Calculated properties

r²SCAN+U gives VO2 (vanadium(IV) oxide) (space group I4/m) (at 600 K) an ω at 50% κph accumulation of 73 cm⁻¹ and an ω at 90% κph accumulation of 244 cm⁻¹.